Calculated properties

Task: estimate the r²SCAN+U result for Sr7CrTa4V4O24 [#16].
Answer: atomic volume 12.3 Å³ per atom

Q: What does DFT (r2SCAN) give for the Co-In-Sn compound CoIn2Sn [#136]?
A: The atomic volume is 21.2 Å³ per atom.

Q: What does DFT (r2SCAN) give for Hf4Nb2Pt6In4SnSb [#5]?
A: The bulk modulus B0 is 161 GPa.

Q: What does r²SCAN+rVV10 give for francium dysprosium selenide (FrDySe2) [#166] (remark: 4f moments left out)?
A: The magnetic moment is 0.00 μB/atom.